Calculated properties

| compound | symmetry | system | theory | volume per atom [A^3/atom] |
|---|---|---|---|---|
| Mg$_{14}$SiBi | Amm2, No. 38 | -1.5% equibiaxial strain in (001) | DFT (PBE) | 22 |